tistarite (dititanium trioxide), substitutional chromium on the titanium site, 25% Cr substitution; r²SCAN+rVV10; electron spin polarization in an energy window around EF 9.21 %; net magnetic moment of the simulation cell (spin only) 2.15 μB; highest spin moment of any atom 2.391 μB
Nb-Ni compound NbNi (space group P4/mmm), (110) slab, d_slab = 3.8 Å; r2SCAN; surface energy γ 2.26 J/m²
molybdenum chromium ruthenium nitride (Mo₂CrRuN₄) (space group P3m1), (11-20) slab, d_slab = 5.6 Å; LDA; electronic density of states near the Fermi level (within about 0.2 eV) 0.631 states/eV per atom
BeCd2O3 (space group Cmc21); r2SCAN; mh* (harmonic average over directions) 1.372 m_0
SrBeAsH (space group P3m1), neutral As vacancy, 36-atom cell; HSE06 (remark: doubtful); net magnetic moment of the simulation cell (spin only) 0.500 μB; highest spin moment of any atom 0.035 μB
MgPb3S2Se2 (space group R3m), (11-20) surface, 4.1 Å film; r2SCAN (remark: doubtful: it includes the strain energy of another functional's geometry); surface energy γ 0.19 J/m²
Au3Zn8 (space group C2/m); PBEsol; electronic density of states near the Fermi level (within about 0.4 eV) 0.217 states/eV per atom
Y₆CSe₅(010) (space group C2/m), d_slab = 17.8 Å; PBEsol; computed bandgap energy 0.00 eV
Mo-Ir-Ni-Al compound Mo₁₂IrNiAl₂ (space group Pmm2), neutral vacancy on the aluminum sublattice (site 1 of 2), periodic cell with 32 atoms; BEEF-vdW (remark: doubtful: the average over energy may be far from the value at the Fermi level itself, and can even change the other way); electronic density of states near the Fermi level (within about 0.4 eV) 0.896 states/eV per atom
Pd-Al compound PdAl₂ (space group Pnma), substitutional lithium on the palladium site, 1-in-8 replacement; optB88-vdW; electronic density of states near the Fermi level (within about 0.4 eV) 0.249 states/eV per atom
Pd-Au-In compound PdAu₂In (space group I-4m2), (100) slab, d_slab = 8.2 Å; HSE06 (remark: doubtful: it includes the strain energy of another functional's geometry); surface energy γ 1.03 J/m²
barium magnesium gold silicide (Ba₂MgAu₆Si) (space group R-3m), substitutional silver on the gold site, 1-in-18 replacement; r2SCAN; substitution energy E_sub 0.66 eV